Calculated properties

BeCN2 [R3m]
functional: r2SCAN+rVV10
frequency of the lowest-lying optic mode at the zone centre: 245 1/cm
highest optical phonon frequency for q → 0 including the nonanalytic term: 2417 1/cm

TaCa3Sb5 [No. 193]
functional: r2SCAN meta-GGA
magnetic moment: 0.0 μB/atom

NiLiO2 [No. 141]
functional: r2SCAN+U
highest magnetic moment on any atom: 1.19 μ_B
magnetisation μ0M: 0.35 T
absolute spin polarisation at the Fermi level: 100 %
energy of the lowest non-ferromagnetic order relative to the ferromagnetic state: 14 meV per magnetic atom

Pb2Cs3F11 [No. 139], species: F2
functional: r2SCAN meta-GGA
energy required to liberate one F2 molecule: 2.51 eV per molecule
weight fraction released as F2 in the first step: 1.5 %

TiFeBe2Ge [I4/mmm]
functional: r2SCAN meta-GGA
crystallographic density Dx: 5.41 g/cm3
energy above the convex hull of competing phases: 117 meV atom⁻¹
cohesion energy: 4.45 eV/atom
D(EF): 0.31 per eV per atom

LiScSi2O6 [Pbcn]
functional: r2SCAN meta-GGA
high-frequency dielectric constant ε∞ (r2SCAN): 2.97

C3H2S3 [No. 1]
functional: rev-vdW-DF2
crystallographic density Dx: 1.74 g/cm3
energy above the convex hull of competing phases: 216 meV atom⁻¹

Na2TiB2O6 [No. 166]
functional: r2SCAN+rVV10
formation energy from the elements: -2.7 eV/atom

CrSeI [No. 216]
functional: r2SCAN meta-GGA
crystallographic density Dx: 5.14 g/cm3
energy above the convex hull of competing phases: 14 meV atom⁻¹
cohesion energy: 3.16 eV/atom

TiGeSiO6 [No. 24]
functional: HSE06 hybrid DFT
computed direct band gap: 6.06 eV
crystallographic density Dx: 3.36 g/cm3

Rb2Cu4Se3 [Fmmm]
functional: r2SCAN+rVV10
mean atomic volume: 27 Å³ per atom

VCo5Ni2 [Pmmm]
functional: r2SCAN meta-GGA
mean atomic volume: 11 Å³ per atom